At the r²SCAN+U level, Na2UF6 (P-1) shows a formation enthalpy of -3.62 eV/atom.

According to r²SCAN+U, K2NiF5 (P4/mmm, No. 123) has a crystal density of 3.00 g/cm³ and a decomposition energy (negative if stable) of 1 meV atom⁻¹.

Experimentally, LiAlO2 (phase not stated) has a linear thermal expansion coefficient of 12 10⁻⁶/K. According to PBEsol, fully quasi-harmonic, lithium metaaluminate (I-42d, No. 122) has a full-QHA αV/3 at 300 K (PBEsol) of 10.7 10⁻⁶/K.

At the r2SCAN level, LiFeF4 (P21/c, No. 14) shows a maximum magnetic moment on an individual atom of 3.95 Bohr magnetons, a saturation magnetization of 0.00 T and an energy of the lowest non-ferromagnetic order relative to the ferromagnetic state of -82 meV per magnetic atom.

According to r2SCAN, A-site-ordered perovskite NaCu3V4O12 has a crystal density of 5.37 g/cm³, a decomposition energy (negative if stable) of 33 meV atom⁻¹, a crystal binding energy relative to isolated atoms of 5.31 eV/atom and a DOS at the Fermi level of 0.24 per eV per atom.

At the rev-vdW-DF2 level, Sc2SbAsO6 (R3, No. 146) shows a net magnetic moment μ of 0.00 μB/atom.

At the HSE06 level, BaSr2WO6 (R3, No. 146) shows a computed smallest direct gap of 4.59 eV.

According to r²SCAN+rVV10, caesium calcium chloride (R-3, No. 148) has a formation enthalpy of -2.62 eV/atom.

According to r²SCAN+rVV10, KAsTeO6 (P312) has a net magnetic moment μ of 0.00 μB/atom.

At the r2SCAN level, YNiGa (P-62m, No. 189) shows a net magnetic moment μ of 0.00 μB/atom.

According to r2SCAN, Pa2OsAs (R-3m, No. 166) has a crystal density of 12.78 g/cm³, a crystal binding energy relative to isolated atoms of 6.69 eV/atom and a DOS at the Fermi level of 1.277 per eV per atom.

According to r2SCAN, LaGa2 (I41/amd, No. 141) has a crystal density of 6.48 g/cm³, a decomposition energy (negative if stable) of 23 meV atom⁻¹, a crystal binding energy relative to isolated atoms of 4.00 eV/atom and a DOS at the Fermi level of 0.57 per eV per atom.

According to r²SCAN+U, quadruple perovskite TmCu3Fe4O12 has a crystal density of 6.49 g/cm³ and a decomposition energy (negative if stable) of 39 meV atom⁻¹.

At the r2SCAN level, BiGa3S6 (R3, No. 146) shows a net magnetic moment μ of 0.00 μB/atom.

According to r²SCAN+rVV10, Tl2PdI2Cl4 (I4/mmm, No. 139) has a formation enthalpy of -0.79 eV/atom.

According to HSE06, cesium metatitanate (Cmcm, No. 63) has a computed smallest direct gap of 5.14 eV.

According to PBE, V2Ni4Pt3Sn (C2/m, No. 12) has a net magnetic moment μ of 0.00 μB/atom.

Experimentally, Na2Si2O5 (monoclinic, P21/c) has a density of 2.6 g/cm³. According to r2SCAN, disodium disilicate (Ccc2, No. 37) has a crystal density of 2.46 g/cm³, a decomposition energy (negative if stable) of 17 meV atom⁻¹ and a crystal binding energy relative to isolated atoms of 5.57 eV/atom.

According to r2SCAN, Mn3PtC (Pm-3m, No. 221) has an atomic volume of 12.7 Å3/atom.

At the r²SCAN+U level, K2NaNiF6 (I4/mmm, No. 139) shows an atomic volume of 13.6 Å3/atom.

According to r2SCAN, ZrNiGa2 (Cmcm, No. 63) has an atomic volume of 15.3 Å3/atom.

At the HSE06 with spin-orbit coupling level, KBaHgBi (F-43m) shows a valley splitting energy at the top of the valence band with the HSE06 hybrid functional of 0.000 meV and an Eg^dir − Eg (HSE06+SOC) of 0.00 eV.

According to r²SCAN+rVV10, SrBiCuOSe2 (P21/m) has an atomic volume of 21.4 Å3/atom.

According to HSE06, NbS2Br2 (P-1, No. 2) has a computed smallest direct gap of 2.48 eV.

According to r2SCAN, Ta2WRu5B2 (P4/mbm, No. 127) has a crystal density of 13.63 g/cm³, a crystal binding energy relative to isolated atoms of 7.23 eV/atom and a DOS at the Fermi level of 0.23 per eV per atom.

At the r2SCAN level, NaBe2N2 (I4/mcm) shows a maximum magnetic moment on an individual atom of 0.32 Bohr magnetons, a saturation magnetization of 0.22 T, a modulus of the electron spin polarization P(EF) of 100 % and an energy of the lowest non-ferromagnetic order relative to the ferromagnetic state of 23 meV per magnetic atom.

At the PBEsol+DMFT at 600 K level, cesium manganese trichloride (P63/mmc, No. 194) (double counting: following, kelvin: 600) shows an average long-lived magnetic moment of the Mn atoms from DMFT of 4.8 Bohr magnetons.

According to HSE06, GeSbI2 (P3m1) has a computed smallest direct gap of 0.69 eV.

At the r2SCAN level, BaMnON (Cmcm, No. 63) shows a computed smallest direct gap of 1.26 eV.

According to r²SCAN+U, Sr3Co2O5Cl2 (Fmmm, No. 69) has a formation enthalpy of -2.28 eV/atom.

At the r²SCAN+U level, Ni2ScRuO6 (R3) shows a crystal density of 5.71 g/cm³.

At the r2SCAN level, VN2H2 (P-3m1, No. 164) shows a crystal density of 3.36 g/cm³, a decomposition energy (negative if stable) of 156 meV atom⁻¹ and a crystal binding energy relative to isolated atoms of 4.35 eV/atom.